First-principles data

Q: What does r2SCAN on HSE06 geometries give for Os at the Hf position in monoclinic hafnium oxide (P21/c) (charge 0, spin 1, about C1 symmetry, nucleus: O with 3 Hf at 2.07 to 2.13 Å, 2.71 Å from the atom with the most spin) (remark: in a test radical the isotropic part was over 25% off the all-electron value)?
A: The isotropic ¹⁷O hyperfine constant A_iso is -14.0 MHz and the ¹⁷O dipolar hyperfine coupling T (A∥ = a_iso + 2T) is -3.85 MHz.